Computed values

Task: estimate the DFT-r2SCAN result for a Ga atom (bonded to 4 O at 1.83 to 1.85 Å) in underdense amorphous InGaZnO4 of density 5.24 g/cm³ (defect-free, melt-quenched sample 3) (remark: such values missed their lab check; a learned potential made the glass).
Answer: ⁷¹Ga quadrupole coupling C_Q (eQV_zz/h) -11.5 MHz and quadrupolar asymmetry parameter ηQ 0.83

Q: What does LAK on r2SCAN geometries give for a Ga atom (bonded to 5 O; 2.55 Å from the defect) at interstitial H (charge -1; as a hydroxyl; nearest metals Ga at 2.4 Å, Ga at 2.6 Å, Ga at 2.7 Å, Ga at 2.8 Å and Ga at 2.9 Å) in Ga2O3 in the amorphous phase (remark: such values missed their lab check; a learned potential made the glass; metals trap two of the electrons, and in HSE06 such forms are almost never as stable as charge +1; includes a lasting rearrangement of the glass)?
A: The ⁷¹Ga quadrupole coupling C_Q (eQV_zz/h) is 5.9 MHz.